Q: What does LAK on r2SCAN geometries give for an In atom (bonded to 5 O at 2.03 to 2.31 Å) in non-crystalline InGaZnO₄ (defect-free, quenched sample 2) (remark: such values missed their lab check, which had only other elements; a learned potential made the glass)?
A: The QCC C_Q for In-115 is -304 MHz.